Crystal & Symmetry & Functional & V/N [A^3/atom] \\
\hline
Rb₂HgGeSe₄ & I-42m, tetragonal & GGA-PBEsol & 28.9 \\